Simulation summary

Compound	Case	Functional	Remark	Passivation reaction energy (negative if exothermic) exchanging atoms with trigonal Se (Fermi level at mid-gap of amorphous InGaZnO4) [eV]	Passivation reaction energy (negative if exothermic) from H2Se, releasing H2 (Fermi level at mid-gap of amorphous InGaZnO4) [eV]
near-interfacial V_O defect with one Se atom added, a-SiO2 on a-InGaZnO4, model #2	0.5 Å into the a-InGaZnO4 from interface 1	HISS	one site in one model; includes a wider rearrangement of the stack; a lower structure may be missing; not checked against measurements	0.36	0.39